First-principles data

Crystal, Symmetry, Case, Theory, Remark, Bader charge on Os in the most stable configuration [e], Magnetic moment of Os in the lowest-energy state [μ_B], Relaxation volume in the lowest-energy state [Å3], Shortest Os-O distance in the lowest-energy state [Å], Shortest Os-Ir distance in the lowest-energy state [Å]
iridium dioxide, P4₂/mnm, Os diffusing interstitially, r²SCAN, a structure wasn't relaxed in its final electronic state, 1.93, 0, 15.0, 1.88, 2.44